glassy InGaZnO4, In atom (bonded to 5 O; 3.98 Å from the defect) at an O vacancy (charge +2; the missing O was bonded to 2 In and 1 Zn; nearest metals Zn at 2.0 Å, In at 2.1 Å, In at 2.3 Å, Zn at 2.7 Å and Zn at 3.1 Å) by HSE06 on r2SCAN geometries (remark: such values missed their lab check, which had only other elements; a learned potential made the glass) → ¹¹⁵In quadrupolar coupling constant C_Q 352 MHz
amorphous In-Ga-Zn-O (In:Ga:Zn = 4:2:3), In atom (bonded to 5 O; 2.96 Å from the defect) at interstitial H (charge -1; as H on metal; nearest metals In at 1.9 Å, In at 2.1 Å, In at 3.0 Å, Zn at 3.3 Å and Ga at 3.6 Å) by LAK on r2SCAN geometries (remark: such values missed their lab check, which had only other elements; a learned potential made the glass; usually not the lowest form at this charge) → ¹¹⁵In quadrupolar coupling constant C_Q 203 MHz
amorphous In-Ga-Zn-O (In:Ga:Zn = 1:1:2), In atom (bonded to 6 O at 2.07 to 2.33 Å), non-defective cell, melt-quench realization 1 by HSE06 on r2SCAN geometries (remark: such values missed their lab check, which had only other elements; a learned potential made the glass) → ¹¹⁵In quadrupolar coupling constant C_Q 204 MHz